First-principles data

| Crystal | Symmetry | Case | Theory | Remark | Result |
|---|---|---|---|---|---|
| Sr7GeN6 | Pbcn | N-site vacancy, site 8d at 0.04 0.4 0.36 | HSE06 | further charges may be stable | triple donor level (2+/3+) above E_v 0.50 eV; triple donor level (2+/3+) below E_c 1.65 eV; double donor level (+/2+) above E_v 0.82 eV; double donor level (+/2+) below E_c 1.34 eV; donor level (0/+) above E_v 2.14 eV; donor level (0/+) below E_c 0.01 eV |
| ZnAs2O4 | P21/c | interstitial H | DD-RSH-CAM | - | donor level (0/+) above E_v 4.25 eV; donor level (0/+) below E_c 1.76 eV; acceptor level (−/0) above E_v 4.47 eV; acceptor level (−/0) below E_c 1.55 eV |
| Lu2WO6 | P212121 | Lu-site vacancy, site 4a at 0.01 0.1 0.47 | r2SCAN with HSE06 band edges | further charges may be stable | double donor level (+/2+) above E_v 1.46 eV; double donor level (+/2+) below E_c 3.51 eV; transition level (2−/+) above E_v 1.76 eV; transition level (2−/+) below E_c 3.20 eV; triple acceptor level (3−/2−) above E_v 2.03 eV; triple acceptor level (3−/2−) below E_c 2.94 eV |
| MoTe2 | P-6m2 | N on Te's site, site 2h at 1/3 2/3 0.08 | HSE06 | - | acceptor level (−/0) above E_v 0.72 eV; acceptor level (−/0) below E_c 0.56 eV |
| K2NiF4-type Ba2SnO4 | - | native Sn interstitial | DD-RSH-CAM | - | transition level (2+/4+) above E_v 2.74 eV; transition level (2+/4+) below E_c 2.99 eV; double acceptor level (2−/−) above E_v 4.85 eV; double acceptor level (2−/−) below E_c 0.88 eV |
| spinel CdSc2Se4 | - | F substituting for Se | HSE06 | - | donor level (0/+) above E_v 1.34 eV; donor level (0/+) below E_c 0.01 eV |
| YOF | Pnma | Mg substituting for Y | HSE06 | further charges may be stable | acceptor level (−/0) above E_v 0.83 eV; acceptor level (−/0) below E_c 5.83 eV |
| AlN | - | Sc–Ti defect pair (Sc_Al–Ti_Al) | r2SCAN | - | donor level (0/+) above E_v 3.19 eV; acceptor level (−/0) above E_v 4.16 eV |
| Mg2Sn2As3P | C2 | Nd substituting for Mg | r2SCAN+rVV10 with HSE06 band edges | 4f levels left out | donor level (0/+) above E_v 1.47 eV; donor level (0/+) below E_c 0.01 eV |
| ordered Hf0.25Zr0.75O2 | I-42m | Hf-site vacancy | HSE06 | - | transition level (3+/4+) above E_v 1.00 eV; transition level (3+/4+) below E_c 4.83 eV |
| CaAgScS3 | P21/m | Ag-site vacancy | r2SCAN with HSE06 band edges | further charges may be stable | acceptor level (−/0) above E_v 0.11 eV; acceptor level (−/0) below E_c 1.45 eV |
| Cu2CdSnTeSe3 | Cm | Mg substituting for Cu | HSE06 | - | donor level (0/+) above E_v 0.60 eV; donor level (0/+) below E_c 0.00 eV |
| BiSiTe3 | R-3 | I on Te's site | r2SCAN+rVV10 with HSE06 band edges | - | donor level (0/+) above E_v 1.10 eV; donor level (0/+) below E_c 0.14 eV; acceptor level (−/0) above E_v 1.16 eV; acceptor level (−/0) below E_c 0.07 eV |
| Ca6Sb2AsP | P21/c | Er on Ca's site, site 4e at 0.37 0.05 0.25 | r2SCAN+rVV10 with HSE06 band edges | 4f levels left out | donor level (0/+) above E_v 1.57 eV; donor level (0/+) below E_c 0.12 eV |
| Sr2ScGaS5 | Cmc21 | La on Sr's site, site 4a at 0 0.13 0.36 | HSE06 | further charges may be stable | donor level (0/+) above E_v 2.88 eV; donor level (0/+) below E_c 0.05 eV |
| CaInF5 | C2/c | H interstitial | r2SCAN with HSE06 band edges | - | donor level (0/+) above E_v 5.08 eV; donor level (0/+) below E_c 2.29 eV |